{"formula": "bare rutile TiO2(110)", "case": "ordered monolayer of C6H6O (R-OH → RO* + H*, R = phenyl, H* on a surface anion), 3.49 molecules per nm², 2 per cell", "xc": "r2SCAN+rVV10 on rev-vdW-DF2 geometries", "remark": "not checked against measurements; sensitive to the slab's thickness", "SAM formation energy per molecule vs the unfunctionalized surface and gas-phase precursor (negative if exothermic) [eV]": -1.57}
{"formula": "bare monoclinic ZrO2(-111) substrate", "case": "ordered monolayer of the phosphonic acid C6H6F9O3P (R-PO(OH)2 → RPO3H* + H*, R = 1H,1H,2H,2H-perfluorohexyl, H* on a surface anion), 3.38 molecules per nm², 3 per cell", "xc": "optB88-vdW on rev-vdW-DF2 geometries", "remark": "not checked against measurements", "SAM formation energy per molecule vs the unfunctionalized surface and gas-phase precursor (negative if exothermic) [eV]": -3.82}